DFT results

crystal; system; functional; C-F distance at the transition state (a bond that the reaction forms) [Å]; C-H distance at the transition state (a bond that the reaction forms) [Å]; F-H distance at the transition state (a bond that the reaction breaks) [Å]; C-C distance at the transition state (a bond that the reaction breaks) [Å]; lower bound on the transition state's imaginary frequency [cm-1]
diamond(111), with one F on each top C atom; etch step (*C)3CF + HF(g) → (*C)2CF2 + *CH (HF breaking the C-C back bond), 0.88 nm² cell; r2SCAN+rVV10; 1.91; 1.16; 1.45; 2.26; 749